Simulation summary

At the rev-vdW-DF2 level, NbWTa2Te8 (Pmm2) (on the lattice of NbWRe2Te8) shows a density of states within about 0.4 eV of the Fermi level of 0.692 states/eV per atom.
At the mBEEF level, Nb2RuAl3 (P63/mmc) shows a density of states within about 0.4 eV of the Fermi level of 0.626 states/eV per atom.
According to LDA, BiPt16Sb (#12) has a density of states within about 0.4 eV of the Fermi level of 0.995 states/eV per atom.
At the PBEsol+D3(BJ) level, AuIn2 (Pnma) shows a density of states within about 0.4 eV of the Fermi level of 0.397 states/eV per atom.
According to AM05, PbSnRh6 (#8) has a density of states within about 0.4 eV of the Fermi level of 1.130 states/eV per atom.
According to HSE06, Ba4TeSI2 (#65) has a density of states within about 0.4 eV of the Fermi level of 0.358 states/eV per atom.
At the GGA-PBEsol level, Sr2PtAuGa12 (I4/mmm) (+2% biaxial strain in the (100) plane) shows a density of states within about 0.4 eV of the Fermi level of 0.289 states/eV per atom, an energy relative to the unstrained cell of 5.195 meV/atom and a mean in-plane stress, positive in tension of 2.174 GPa.
At the rVV10 level, W3NbSe7Te (#156) (+3% strain along [1-100], no Poisson relaxation) shows a density of states within about 0.4 eV of the Fermi level of 0.267 states/eV per atom, an energy relative to the unstrained cell of 8.146 meV/atom and a uniaxial stress, positive in tension of 3.976 GPa.
According to r²SCAN, Pd9Fe2Zr (#123) has a density of states within about 0.4 eV of the Fermi level of 0.513 states/eV per atom, a spin polarisation near the Fermi level of -22.59 % and a largest spin moment on one atom of 3.713 μB.
According to HSE06, Ta2Sr3O3S4 (#173) (at the lattice parameters of Ba3Ta2O3S4) has a density of states within about 0.4 eV of the Fermi level of 0.227 states/eV per atom.
According to GGA-PBEsol, Pb3K (#166) (remark: doubtful) has a density of states within about 0.4 eV of the Fermi level of 0.508 states/eV per atom.
According to r²SCAN, Al5Mn3 (#65) (-1.5% biaxial strain parallel to (001)) has a density of states within about 0.4 eV of the Fermi level of 0.368 states/eV per atom and a largest spin moment on one atom of 2.964 μB.
According to r2SCAN+rVV10, AuCuNi2Se8 (#12) has a density of states within about 0.4 eV of the Fermi level of 0.464 states/eV per atom.
At the BEEF-vdW level, Al4OsLa (#51) shows a density of states within about 0.4 eV of the Fermi level of 0.428 states/eV per atom.
At the GGA-PBEsol level, In4LiCo2Ti4 (#10) shows a density of states within about 0.4 eV of the Fermi level of 0.711 states/eV per atom.
According to r²SCAN, CoZrGe (#62) (uniaxially strained by -2% along [010]) has a density of states within about 0.4 eV of the Fermi level of 0.659 states/eV per atom, an energy relative to the unstrained cell of 3.636 meV/atom and a uniaxial stress, positive in tension of -3.885 GPa.